Computed values

Within RPBE + transition-state theory with r²SCAN vibrations, a single Si adatom on C11b MoSi2(110) with mixed Mo/Si termination (ideal cut) (remark: the same calculation in r2SCAN missed its lab check on pure metals' adatoms; this ideal face wouldn't be stable in equilibrium) is found to have a log10 of the defect's own diffusion coefficient in cm²/s at 300 °C (along [-110]) of -8.2.
Within RPBE + transition-state theory with r²SCAN vibrations, tungsten-on-silicon-site plus silicon monovacancy pair in WSi2 (tungsten silicide) (I4/mmm) (remark: the same calculation in r2SCAN missed its lab check on diffusion in compounds; a lower path may exist; uses lower magnetic states in which it wasn't relaxed) is found to have a log10 of the defect's own diffusion coefficient in cm²/s at 300 °C (along c) of -28.8.